First-principles data

| Crystal | System | Functional | Remark | Binding energy with respect to atomic N (positive = exothermic binding) at E$_{F}$ = E$_{V}$ of amorphous InGaZnO$_{4}$ [eV] | Energy released on binding a free N atom, with the Fermi level at mid-gap of amorphous InGaZnO$_{4}$ [eV] | Binding energy of N relative to a free N atom (positive if bound), Fermi level at the CBM of amorphous InGaZnO$_{4}$ [eV] |
|---|---|---|---|---|---|---|
| V_O with added N near the a-Al$_{2}$O$_{3}$/a-InGaZnO$_{4}$ interface | z = 5.1 Å into amorphous Al$_{2}$O$_{3}$, with z = 0 at interface 1 | DFT-r2SCAN | one site in one model; a nearby site is lower; a lower state of another sort isn't counted; a lower structure may be missing; not checked against measurements | 1.68 | 2.65 | 4.34 |